At the HSE06 level, spinel MgGa2O4 (Fd-3m) shows an electronic permittivity of 3.32, a refractive index of 1.82, a birefringence of 0.000, a reflectance below the gap of 0.085 and an electronic polarisability of 7.54 Å³ per formula unit. Measurements on it find a refractive index of 1.869 (spinel, single crystal, at 800 nm, ellipsometry).